DFT results

| formula | space group | case | theory | remark | result |
|---|---|---|---|---|---|
| amorphous indium gallium zinc oxide (In:Ga:Zn = 2:3:1 in atomic ratio) with interstitial hydrogen | - | +1 charge state, Ga–OH–In hydroxyl, d(Ga–O) = 1.91 Å, d(In–O) = 2.37 Å, d(H···O) = 2.01 Å to the next O | DFT-r2SCAN | a learned potential made the glass; this method's wavenumbers just missed their lab check | harmonic O-H stretch wavenumber 3561 cm-1; O-H bond length 0.974 Å; Bader charge of H 0.58 e |
| S→Al substitution (S in place of Al) at the Σ3 (111)[1-10] symmetric tilt GB in CsCl-structure RuAl | - | one solute per 0.62 nm² of boundary area | RPBE | not checked against measurements; the fracture surfaces are metastable | Rice-Wang change in the work of separation per solute atom (negative if embrittling) (solute left where the cleavage finds it) -1.45 eV |
| CH3CH(O)CH2NC* -> CH2CH(O)CH2NC* + H* on δ-Ni2Si(100) with Ni termination, in the b < a < c setting | - | - | harmonic transition-state theory on r2SCAN+rVV10//rev-vdW-DF2 | the same calculation in rev-vdW-DF2 missed its lab check on barriers | log10 of the forward rate constant in s⁻¹ (200 °C) 3.2; log10 of the forward rate constant in s⁻¹ (300 °C) 5.0; log10 of the forward rate constant in s⁻¹ (400 °C) 6.2; log10 of the backward rate constant in s⁻¹ (300 °C, per site at unit coverages) 9.3 |
| gaseous Ni(CNMe) | - | name: (methyl isocyanide)nickel | CCSD(T)//ωB97X-D3(BJ) | not checked against measurements; a large triples correction | vertical ionization energy 6.53 eV; adiabatic ionization energy 6.38 eV |
| Ru(0001)-p(2×2)-O (θ = 1/4, hcp sites) | - | C atom (bonded to 3 H and C) of intact adsorbed EtCOOH, adsorbed at a surface density of 0.99 × 10¹⁴ per cm² | r2SCAN ΔSCF on r2SCAN+rVV10 geometries | its lab check passed, but had no case like this; the hole is probably overscreened in this small cell | core-level C 1s binding energy (from the Fermi level, calibrated to one measured line) 285.06 eV |
| a-Ga-Zn-O (cation ratio Ga:Zn = 1:1) | - | H on metal at an O vacancy holding one H (charge +1) | DFT-r2SCAN | such values missed their lab check, which had only other elements; a learned potential made the glass; some sites include a lasting rearrangement of the glass | size of the quadrupole coupling C_Q of ²H (mean over 6 sites) 0.068 MHz; size of the quadrupole coupling C_Q of ²H (lowest of 6 sites) 0.053 MHz; size of the quadrupole coupling C_Q of ²H (highest of 6 sites) 0.106 MHz; scatter (1σ) of the size of the quadrupole coupling C_Q of ²H (over 6 sites) 0.019 MHz |
| gas-phase reaction Mo(thd)3 + H2 → MoH(thd)2 + Hthd | - | thd: 2,2,6,6-tetramethyl-3,5-heptanedionato | r2SCAN-D4//PBE0-D3(BJ) | not checked against measurements; the saddle lies below the separated products; oxidative addition wasn't searched | activation enthalpy at 298 K (one step, from separated reactants) 132.6 kJ/mol |
| gaseous TiBr | - | - | PBE0-D3(BJ) | - | Ti-Br distance (centre to ligand) 2.403 Å; intrinsic atomic orbital charge on the central Ti 0.54 e; Bader charge on the central Ti 0.70 e |
| a-Ga-Zn-O (cation ratio Ga:Zn = 5:1) | - | Ga atom (neighbours O at 1.84, 1.87 and 1.92 Å; nearest metal Ga at 2.98 Å; 1.61 Å from the defect) with the most spin in its sphere at an O vacancy (charge +1; the missing O was bonded to 2 Ga and 1 Zn; nearest metals Ga at 1.6 Å, Zn at 2.0 Å, Ga at 2.5 Å, Ga at 2.8 Å and Ga at 3.2 Å) | LAK on r2SCAN geometries | a learned potential made the glass; this form is never the stable one in HSE06 | net s spin on the atom (in its PAW sphere) 0.155 electrons; net p spin on the atom (in its PAW sphere) 0.123 electrons; net d spin on the atom (in its PAW sphere) 0.001 electrons |
| ScAgGe | P-62m | r2SCAN structure | DFT-PBEsol | - | mean Fermi velocity 3.00 ×10⁵ m/s |
| Ta(CH3)2Cl on Al-terminated Al3Ta(110) | - | - | RPBE//rev-vdW-DF2 | the same calculation in rev-vdW-DF2 missed its lab check | formation energy (against Ta(s), CH4(g), HCl(g) and H2(g)) 0.97 eV |
| hexagonal zirconium ruthenium phosphide | - | r2SCAN-optimized geometry | PBEsol + Boltzmann transport with a constant relaxation time | the same calculation in r2SCAN missed its lab check on Hall coefficients for a constant mean free path; a component's sign depends on the scattering that is assumed; so anisotropic that a polycrystal's value can lie far from the mean | ordinary weak-field Hall coefficient at 295 K (negative if electron-like) (field along a) 0.253 ×10⁻¹⁰ m³/C; ordinary weak-field Hall coefficient at 295 K (negative if electron-like) (field along c) 19.3 ×10⁻¹⁰ m³/C; ordinary weak-field Hall coefficient at 295 K (negative if electron-like) (averaged over directions) 6.59 ×10⁻¹⁰ m³/C |